monoclinic SrCu2Sn2 (#12), r²SCAN geometry, b < c < a setting; PBEsol + Boltzmann transport with a constant relaxation time (remark: the same calculation in r2SCAN missed its lab check on Hall coefficients for a constant mean free path); low-field ordinary Hall constant at 295 K, averaged over field directions (positive if hole-like) 1.66 ×10⁻¹⁰ m³/C
body-centered cubic Na; RPBE + Boltzmann transport with electron-phonon scattering (remark: the same calculation in r2SCAN missed its lab check on Hall coefficients for a constant mean free path); initial slope dρ_H/dB of the ordinary Hall resistivity at 295 K (negative if electron-like) -2.47 ×10⁻¹⁰ m³/C; Hall mobility limited by electron-phonon scattering at T = 295 K 56 cm²/Vs
orthorhombic LiIr3 (#44), after r2SCAN structural relaxation, unit cell with a < c < b; LAK + Boltzmann transport with a constant relaxation time (remark: the same calculation in r2SCAN missed its lab check on Hall coefficients for a constant mean free path); weak-field ordinary Hall coefficient at 295 K with the magnetic field along the a axis 2.00 ×10⁻¹⁰ m³/C; ordinary low-field Hall coefficient RH for B ∥ b at 295 K (negative for electrons) 0.479 ×10⁻¹⁰ m³/C; low-field ordinary Hall coefficient RH at 295 K for B ∥ c 2.14 ×10⁻¹⁰ m³/C; low-field ordinary Hall constant at 295 K, averaged over field directions (positive if hole-like) 1.54 ×10⁻¹⁰ m³/C
orthorhombic CaPdAl (#57), r2SCAN-optimized geometry with lattice parameters c < a < b; HSE06 + Boltzmann transport with a constant mean free path (remark: the same calculation in r2SCAN missed its lab check; so anisotropic that a polycrystal's value can lie far from the mean); weak-field ordinary Hall coefficient at 295 K with the magnetic field along the a axis 0.359 ×10⁻¹⁰ m³/C; ordinary low-field Hall coefficient RH for B ∥ b at 295 K (negative for electrons) -8.33 ×10⁻¹⁰ m³/C; low-field ordinary Hall coefficient RH at 295 K for B ∥ c -10.4 ×10⁻¹⁰ m³/C; low-field ordinary Hall constant at 295 K, averaged over field directions (positive if hole-like) -6.12 ×10⁻¹⁰ m³/C
cubic Li2AuSb (#216), crystal structure from r2SCAN; HSE06 + Boltzmann transport with a constant relaxation time (remark: the same calculation in r2SCAN missed its lab check on Hall coefficients for a constant mean free path; its Fermi surface is small, so slight doping could change this greatly; the lattice has imaginary phonons at 295 K in one or more functionals); initial slope dρ_H/dB of the ordinary Hall resistivity at 295 K (negative if electron-like) 5.80 ×10⁻¹⁰ m³/C
Rb3Cu8S6 (C2/m), r2SCAN structure, axes b < c < a; LAK + Boltzmann transport with a constant mean free path (remark: the same calculation in r2SCAN missed its lab check; so anisotropic that a polycrystal's value can lie far from the mean); low-field ordinary Hall constant at 295 K, averaged over field directions (positive if hole-like) -3.14 ×10⁻¹⁰ m³/C
orthorhombic SrPtIn2 (#63), after r2SCAN structural relaxation, unit cell with a < c < b; LAK + Boltzmann transport with a constant relaxation time (remark: the same calculation in r2SCAN missed its lab check on Hall coefficients for a constant mean free path); weak-field ordinary Hall coefficient at 295 K with the magnetic field along the a axis -4.78 ×10⁻¹⁰ m³/C; ordinary low-field Hall coefficient RH for B ∥ b at 295 K (negative for electrons) 2.52 ×10⁻¹⁰ m³/C; low-field ordinary Hall coefficient RH at 295 K for B ∥ c -0.380 ×10⁻¹⁰ m³/C; low-field ordinary Hall constant at 295 K, averaged over field directions (positive if hole-like) -0.882 ×10⁻¹⁰ m³/C
hexagonal ScAuGe (#186), crystal structure from r2SCAN; HSE06 + Boltzmann transport with a constant mean free path (remark: the same calculation in r2SCAN missed its lab check; its Fermi surface is small, so slight doping could change this greatly; a component's sign depends on the scattering that is assumed); weak-field ordinary Hall coefficient at 295 K with the magnetic field along the a axis -71.8 ×10⁻¹⁰ m³/C; low-field ordinary Hall coefficient RH at 295 K for B ∥ c 109 ×10⁻¹⁰ m³/C; low-field ordinary Hall constant at 295 K, averaged over field directions (positive if hole-like) -11.6 ×10⁻¹⁰ m³/C
LuNi2Al3 (P6/mmm), r2SCAN structure; r2SCAN with spin–orbit coupling + Boltzmann transport with a constant mean free path (remark: the same calculation in r2SCAN missed its lab check; the mean Hall coefficient's sign depends on the scattering that is assumed); weak-field ordinary Hall coefficient at 295 K with the magnetic field along the a axis 0.836 ×10⁻¹⁰ m³/C; low-field ordinary Hall coefficient RH at 295 K for B ∥ c -9.11 ×10⁻¹⁰ m³/C; low-field ordinary Hall constant at 295 K, averaged over field directions (positive if hole-like) -2.48 ×10⁻¹⁰ m³/C
cubic Ni2ZrSn (#225), crystal structure from r2SCAN; r2SCAN + Boltzmann transport with a constant mean free path (remark: this method missed its lab check); initial slope dρ_H/dB of the ordinary Hall resistivity at 295 K (negative if electron-like) 3.27 ×10⁻¹⁰ m³/C
tetragonal LaAuBi2 (#129), crystal structure from r2SCAN; r2SCAN + Boltzmann transport with a constant relaxation time (remark: this method missed its lab check on Hall coefficients for a constant mean free path; without dispersion, so weakly bound layers or chains may lie too far apart; may not be converged; so anisotropic that a polycrystal's value can lie far from the mean); weak-field ordinary Hall coefficient at 295 K with the magnetic field along the a axis -7.78 ×10⁻¹⁰ m³/C; low-field ordinary Hall coefficient RH at 295 K for B ∥ c -1.33 ×10⁻¹⁰ m³/C; low-field ordinary Hall constant at 295 K, averaged over field directions (positive if hole-like) -5.63 ×10⁻¹⁰ m³/C
hexagonal Lu5Si3C (#193), crystal structure from r2SCAN; r2SCAN + Boltzmann transport with a constant mean free path (remark: this method missed its lab check; a component's sign depends on the scattering that is assumed; so anisotropic that a polycrystal's value can lie far from the mean); weak-field ordinary Hall coefficient at 295 K with the magnetic field along the a axis 11.3 ×10⁻¹⁰ m³/C; low-field ordinary Hall coefficient RH at 295 K for B ∥ c -4.17 ×10⁻¹⁰ m³/C; low-field ordinary Hall constant at 295 K, averaged over field directions (positive if hole-like) 6.14 ×10⁻¹⁰ m³/C
cubic Li2PdSb (#216), crystal structure from r2SCAN; r2SCAN with spin–orbit coupling + Boltzmann transport with a constant relaxation time (remark: the same calculation in r2SCAN missed its lab check on Hall coefficients for a constant mean free path); initial slope dρ_H/dB of the ordinary Hall resistivity at 295 K (negative if electron-like) 2.20 ×10⁻¹⁰ m³/C
B19 MoRh, r2SCAN-relaxed structure, b < a < c; r2SCAN with spin–orbit coupling + Boltzmann transport with a constant mean free path (remark: the same calculation in r2SCAN missed its lab check; the lattice has imaginary phonons at 295 K in one or more functionals); weak-field ordinary Hall coefficient at 295 K with the magnetic field along the a axis 1.74 ×10⁻¹⁰ m³/C; ordinary low-field Hall coefficient RH for B ∥ b at 295 K (negative for electrons) 2.00 ×10⁻¹⁰ m³/C; low-field ordinary Hall coefficient RH at 295 K for B ∥ c 0.633 ×10⁻¹⁰ m³/C; low-field ordinary Hall constant at 295 K, averaged over field directions (positive if hole-like) 1.46 ×10⁻¹⁰ m³/C
rhombohedral Zr3O (#167), crystal structure from r2SCAN; HSE06 + Boltzmann transport with a constant mean free path (remark: the same calculation in r2SCAN missed its lab check; a component's sign depends on the scattering that is assumed; so anisotropic that a polycrystal's value can lie far from the mean); weak-field ordinary Hall coefficient at 295 K with the magnetic field along the a axis -7.05 ×10⁻¹⁰ m³/C; low-field ordinary Hall coefficient RH at 295 K for B ∥ c -14.7 ×10⁻¹⁰ m³/C; low-field ordinary Hall constant at 295 K, averaged over field directions (positive if hole-like) -9.59 ×10⁻¹⁰ m³/C
Mo3Sb7 (Im-3m), r2SCAN structure; PBEsol + Boltzmann transport with a constant mean free path (remark: the same calculation in r2SCAN missed its lab check); initial slope dρ_H/dB of the ordinary Hall resistivity at 295 K (negative if electron-like) 1.39 ×10⁻¹⁰ m³/C